Formula & Symmetry & System & Method & Minimum site-exchange energy of two unlike atoms [eV] \\
\hline
Sc4Co7Sb4 & P-43m & elements: metals & DFT (r2SCAN) & 2.34 \\
CuInZrSe2S & Cmcm & elements: metals & r2SCAN+rVV10 & 2.07 \\
hexagonal N2 Sr1 Zn2 & P6$_3$/mmc, No. 194 & - & hybrid DFT (HSE06) & 3.53 \\
hexagonal In8 S8 Se14 W7 & P$\bar{6}$, No. 174 & elements: metals & DFT (r2SCAN) & 8.50 \\